- V5Mo (P-3m1): r2SCAN meta-GGA formation enthalpy -0.06 eV atom⁻¹
- tetragonal ZrPtGa₅ (P4/mmm): r2SCAN meta-GGA unscreened Drude plasma energy 5.74 eV, smallest principal Drude plasma energy ħω_p 4.15 eV, lowest bulk plasmon energy 14.98 eV, localized surface plasmon resonance quality factor −ε_1/ε_2 at 633 nm 0.13, solar absorptance α_s (opaque) 35 %, VLT (10 nm film) 23 %
- monoclinic Bi₂CuPdO₆ (P2₁/c): r²SCAN+U EFG V_zz (Bi) -16.5 ×10²¹ V/m², Bi quadrupolar asymmetry parameter η_Q 0.90, Bi quadrupolar coupling magnitude 168 MHz, highest zero-field quadrupole resonance frequency of the Bi nuclei 26.0 MHz, EFG V_zz (Cu) -15.4 ×10²¹ V/m², Cu quadrupolar asymmetry parameter η_Q 0.13
- hexagonal Hf₄GaC₂Se (P6̄m2): r2SCAN meta-GGA (remark: metallic, and in good metals electrons carry most of the heat) electronic contribution to the thermal conductivity at 300 K (Wiedemann–Franz law) 39 W m-1 K-1, Pugh's ductility index (B/G) 1.34, longitudinal sound velocity v_L 5.24 km s⁻¹, shear-wave speed c_s 3.20 km s⁻¹, average sound velocity 3.54 km s⁻¹, Θ_D 418 K, κ_ph,min 1.0 W m-1 K-1
- orthorhombic BaCa₂RhO₅ (Immm): r2SCAN meta-GGA elastic tensor component C11 302 GPa, elastic tensor component C12 53.1 GPa, elastic tensor component C13 86.3 GPa, elastic tensor component C22 240 GPa, elastic tensor component C23 66.5 GPa, elastic tensor component C33 237 GPa
- TbFe6Ga6 (Immm): r2SCAN meta-GGA mean atomic volume 14.2 Å³/atom
- trigonal KSrScCl₆ (P3̄1c): r²SCAN+rVV10 Sr quadrupolar coupling magnitude 24.7 MHz, highest zero-field quadrupole resonance frequency of the Sr nuclei 4.11 MHz, EFG V_zz (Sc) -0.047 ×10²¹ V/m², Sc quadrupolar asymmetry parameter η_Q 0.00, Sc quadrupolar coupling magnitude 0.251 MHz, highest zero-field quadrupole resonance frequency of the Sc nuclei 0.054 MHz
- Li8AuIn2 (R-3m): r2SCAN meta-GGA per-atom electron population of the occupied Au(5d) states 9.9, centroid of the occupied Au 5d PDOS (E_F = 0) -4.39 eV, per-atom electron population of the occupied In(5s) states 1.4, centroid of the occupied In 5s PDOS (E_F = 0) -5.40 eV, per-atom electron population of the occupied In(5p) states 3.1, centroid of the occupied In 5p PDOS (E_F = 0) -1.51 eV
- monoclinic RbLaP₂S₆ (P2₁/c): r²SCAN+rVV10 closest P–S contact distance 2.00 Å, closest La–S contact distance 3.00 Å, closest Rb–S contact distance 3.30 Å
- BaLa7Mg5Nb3O24 (Cm): r²SCAN shifted to the HSE06 gap refractive index in the long-wavelength limit 2.09, high-frequency relative permittivity 4.37, optical constant n at 589 nm 2.14, long-wavelength birefringence 0.044, optical birefringence at 589 nm 0.046, V_d 32
- TiTaB3 (Cmcm): r2SCAN meta-GGA mean net atomic charge of Ti from Bader analysis 1.54 e, mean net atomic charge of Ta from Bader analysis 1.12 e, mean net atomic charge of B from Bader analysis -0.89 e
- triclinic NH₄NiMoSe₄ (P1): HSE06 hybrid DFT calculated energy gap 1.35 eV